DFT results

Task: estimate the r2SCAN+U with HSE06's shift result for (SiO<sub>2</sub>)<sub>0.75</sub>(La<sub>2</sub>O<sub>3</sub>)<sub>0.188</sub>(P<sub>2</sub>O<sub>5</sub>)<sub>0.063</sub> glass (remark: a learned potential made the glass).
Answer: calculated Tauc gap 6.668 eV and refractive index at 633 nm 1.662

Q: What does HSE06 with spin–orbit coupling give for ordered PtSe<sub>0.25</sub>S<sub>0.75</sub> (space group P-4m2, No. 115)?
A: The undoped Seebeck coefficient with scattering by density of states (600 K) is -97 μV/K.

Task: estimate the r2SCAN+rVV10 result for La4AuTe3 (space group Cmmm).
Answer: field gradient Vzz (Au) -22.6 ×10²¹ V/m², field gradient's asymmetry (Au) 0.88, quadrupole coupling size (Au) 299 MHz and highest NQR line (Au) 168 MHz

Task: estimate the DFT (r2SCAN) result for AlIrRuCr (space group F-43m, No. 216).
Answer: magnon bandwidth 35 meV

Task: estimate the r2SCAN+U with HSE06's shift result for (SiO<sub>2</sub>)<sub>0.571</sub>(La<sub>2</sub>O<sub>3</sub>)<sub>0.264</sub>(Al<sub>2</sub>O<sub>3</sub>)<sub>0.164</sub> glass (remark: a learned potential made the glass).
Answer: calculated Tauc gap 5.975 eV and refractive index at 633 nm 1.760

Task: estimate the r2SCAN+U+rVV10 shifted to the HSE06 gap result for Ti3TeCl7 (space group P3m1).
Answer: refractive index at long wavelengths 2.13, electronic permittivity 4.53, refractive index at 589 nm 2.37, birefringence at long wavelengths 0.138, birefringence at 589 nm 0.337 and onset of direct absorption at 1 per μm 2.36 eV

Q: What does r2SCAN with spin–orbit coupling give for Fe<sub>5</sub>Mn<sub>2</sub>Ta (space group I4/mmm, No. 139)?
A: The magnetic anisotropy constant is 1.22 MJ/m³ and the magnetic anisotropy energy is 0.11 meV per magnetic atom.

Q: What does r2SCAN+rVV10 with HSE06 band edges give for PbS(100) (Fm-3m) on a SrTiO<sub>3</sub>(100) (Pm-3m) substrate (remark: this method missed its lab check)?
A: The conduction offset (film less substrate) is -0.56 eV.

Q: What does DFT (r2SCAN) give for MnCrCaC<sub>2</sub> (space group I-4m2, No. 119)?
A: The Neel temperature is 507 K.

Task: estimate the r2SCAN+rVV10 with HSE06 band edges result for a vertical BiTeBr/Sb<sub>2</sub>Te<sub>3</sub> heterostructure of monolayers (remark: unreliable, as it has next to no gap).
Answer: electron barrier from the lower sheet into the upper -1.129 eV

Q: What does DFT (r2SCAN) give for scheelite-type ReKO<sub>4</sub> (temp. 300 K)?
A: The lattice thermal conductivity within one 100 nm grain (a) is 0.88 W/(m K) and the lattice thermal conductivity within one 100 nm grain (b) is 0.88 W/(m K).

Q: What does r2SCAN+rVV10 give for PuCeRb<sub>2</sub>Se<sub>4</sub> (space group P2/m, No. 10)?
A: The hole mass (along b) is 35 m_e.

Q: What does r2SCAN with spin–orbit coupling give for CoIr2Al3 (space group P4/mmm)?
A: The magnetic anisotropy constant is 0.086 MJ/m³ and the magnetic anisotropy energy is 0.041 meV per magnetic atom.

Q: What does DFT (r2SCAN) give for ZnCu<sub>2</sub>SiSe<sub>2</sub>S<sub>2</sub> (space group C2, No. 5)?
A: The rms displacement along one axis at 0 K (Cu) is 0.052 Å, the rms displacement along one axis at 0 K (Zn) is 0.049 Å, the rms displacement along one axis at 0 K (Si) is 0.048 Å, the rms displacement along one axis at 0 K (Se) is 0.041 Å and the rms displacement along one axis at 0 K (S) is 0.049 Å.

Q: What does HSE06 with spin–orbit coupling give for holes in SrAs2O6 (space group P-31m) (remark: The holes are so heavy that they may hop rather than move in bands, which the calculation assumes)?
A: The Seebeck coefficient at 300 K (doping 1e+18 per cm³) is 828 μV/K, the Seebeck coefficient at 300 K (doping 1e+19 per cm³) is 630 μV/K, the Seebeck coefficient at 300 K (doping 1e+20 per cm³) is 432 μV/K and the Seebeck coefficient at 300 K (doping 1e+21 per cm³) is 238 μV/K.

Q: What does HSE06 with spin–orbit coupling give for grumiplucite (HgBi<sub>2</sub>S<sub>4</sub>)?
A: The undoped conductivity over relaxation time (600 K) is 7.7e-06 ×10¹⁸ per Ω m s.

Q: What does r2SCAN with HSE06 band edges give for substitutional Pb on the Bi site in pyrochlore Pt<sub>2</sub>Bi<sub>2</sub>O<sub>7</sub> (atomic chemical potentials pinned by the products of host decomposition)?
A: The formation energy with Fermi level in mid gap is 0.34 eV.

Q: What does DFT (r2SCAN) give for IrBaAs<sub>2</sub> (space group Cmcm, No. 63)?
A: The field gradient Vzz (Ir) is 6.63 ×10²¹ V/m² and the field gradient's asymmetry (Ir) is 0.54.

Q: What does r2SCAN with HSE06 band edges give for substitutional Al on the Ti site in TiSiO<sub>4</sub> (space group F-43m, No. 216) (in the growth environment that most promotes this defect) (remark: further charges may be stable)?
A: The formation energy with Fermi level in mid gap is 0.56 eV.

Q: What does r2SCAN+rVV10 give for Bi<sub>4</sub>Au<sub>3</sub>Nd<sub>3</sub> (space group I-43d, No. 220) (temp. 300 K)?
A: The frequency below which heat is carried (50%) is 22 cm-1.

Task: estimate the r2SCAN with spin–orbit coupling result for Zn<sub>2</sub>CoCr (space group P4mm, No. 99).
Answer: magnetic anisotropy constant 0.020 MJ/m³ and magnetic anisotropy energy 0.0031 meV per magnetic atom

Q: What does r2SCAN with HSE06 band edges give for W on Nb's site in Ba2AlNbO6 (space group Fm-3m) (in the growth that favours it most) (remark: further charges may be stable)?
A: The formation energy with Fermi level at valence band top (charge +1) is -2.78 eV, the formation energy with Fermi level at valence band top (charge 0) is 1.02 eV, the formation energy with Fermi level at valence band top (charge -1) is 5.17 eV and the formation energy with Fermi level at valence band top (charge -2) is 9.51 eV.

Task: estimate the DFT (r2SCAN) result for glassy Zr<sub>63</sub>Ti<sub>27</sub>Al<sub>10</sub> (remark: a learned potential made the glass; the density missed its lab check).
Answer: mean coordination by solid-angle shells 12.050 and mean bond length by solid-angle shells 3.126 Å

Q: What does r2SCAN with spin–orbit coupling give for AuPd<sub>6</sub>Mn (space group P4/mmm, No. 123)?
A: The orbital moments (spins along c, Mn) is 0.015 μB and the orbital moments (spins along a, Mn) is 0.015 μB.